Zr6CuAs2, (10-10) film, about 13 Å thick (on the ordered crystal's own axes), with Nb for the outermost Zr / GGA-PBEsol (remark: doubtful) / net moment: 0.1 μB per atom
CoAuF6, sheet / vdW-DF-cx / electron affinity: 7.5 eV
Sn3IrLa, (100) film, ca. 10 Å thick, in the ordered crystal's own setting / HSE12 / calculated band gap: 0.0 eV
Zn2PtZr(110) (space group F-43m, no. 216), 6.7 Å thick film / LDA (remark: doubtful: it includes the strain energy of another functional's geometry) / surface energy: 2.1 J/m²